Computed values

r²SCAN predicts that monoclinic Hf5Sb (C2/m) has a Hf 5d projected DOS at the Fermi level (states/eV per Hf atom) of 0.76, a Sb 5s projected DOS at the Fermi level (states/eV per Sb atom) of 0.014 and a Sb 5p projected DOS at the Fermi level (states/eV per Sb atom) of 0.15.
r²SCAN gives TiW4B6 (Cmmm) a Ti 3d projected DOS at the Fermi level (states/eV per Ti atom) of 0.63, a W 5d projected DOS at the Fermi level (states/eV per W atom) of 0.59 and a B 2p projected DOS at the Fermi level (states/eV per B atom) of 0.084.